Compound; Space group; System; Method; Result
MgZnSe2; P-4m2; Cu on Mg's site, an ordered alloy; r2SCAN+rVV10; "r_min(Cu–Se), charge state q = +1 2.41 Å; distance of the Cu atom from the lattice site, charge +1 0.01 Å; r_min(Cu–Se), charge state q = 0 2.42 Å; distance of the Cu atom from the lattice site, charge 0 0.02 Å; r_min(Cu–Se), charge state q = -1 2.43 Å; distance of the Cu atom from the lattice site, charge -1 0.01 Å"
2H-molybdenum diselenide; P6₃/mmc, No. 194; Cu-for-Mo substitution; r2SCAN+rVV10; "r_min(Cu–Se), charge state q = +1 2.36 Å; distance of the Cu atom from the lattice site, charge +1 0.52 Å; r_min(Cu–Se), charge state q = 0 2.34 Å; distance of the Cu atom from the lattice site, charge 0 0.52 Å; r_min(Cu–Se), charge state q = -2 2.39 Å; distance of the Cu atom from the lattice site, charge -2 0.55 Å"